DFT results

Within rev-vdW-DF2, adjacent substitutional niobium (on the molybdenum site) and fluorine (on the sulfur site) in free-standing monolayer 2H-MoS2 (remark: not checked against measurements) is found to have a binding energy (positive if they attract) (between neutral defects) of 1.68 eV.